First-principles data

Crystal; Symmetry; Method; Result
Pd2VSe3; P21/m; r2SCAN+rVV10; "d_NN(V–Se) 2.41 Å; d_NN(Pd–Se) 2.46 Å"
LaAu₆Al₄; P-6m2; r2SCAN; "d_NN(Au–Al) 2.55 Å; d_NN(La–Au) 3.30 Å"
MgNiIrAl; F-43m; r2SCAN; "d_NN(Mg–Ir) 2.59 Å; d_NN(Mg–Ni) 2.59 Å; d_NN(Ni–Al) 2.59 Å"
BaRhPdSb2; P4/nmm; r2SCAN; "d_NN(Rh–Sb) 2.67 Å; d_NN(Pd–Sb) 2.74 Å; d_NN(Ba–Pd) 3.52 Å"
Sc₃CO₂; Immm; r2SCAN; "d_NN(Sc–C) 2.23 Å; d_NN(Sc–O) 2.25 Å"
BiCl₃; P-31m; r2SCAN+rVV10; d_NN(Bi–Cl) 2.73 Å
La₂IrGa₂; C2/m; r2SCAN; "d_NN(Ir–Ga) 2.56 Å; d_NN(La–Ir) 3.05 Å"
RbTlSiTe₂S; C2/m; r2SCAN+rVV10; "d_NN(Si–S) 2.19 Å; d_NN(Si–Te) 2.46 Å; d_NN(Tl–Te) 3.18 Å; d_NN(Rb–S) 3.50 Å"
Cu₇Ag; Pmmm; r2SCAN; "shortest Cu–Cu bond length 2.51 Å; shortest Ag–Ag bond length 2.63 Å"
LiBiSn₂Se₄; P2/m; r2SCAN+rVV10; "d_NN(Li–Se) 2.80 Å; d_NN(Sn–Se) 2.91 Å; d_NN(Bi–Se) 2.92 Å"
FrLuZnTe3; Cmcm; r2SCAN+rVV10; "d_NN(Zn–Te) 2.63 Å; d_NN(Lu–Te) 3.03 Å; d_NN(Fr–Te) 3.88 Å"
Tl₂Pd₂US₄; C2/m; r2SCAN; "d_NN(Pd–S) 2.36 Å; d_NN(U–S) 2.65 Å; d_NN(Tl–Pd) 3.10 Å"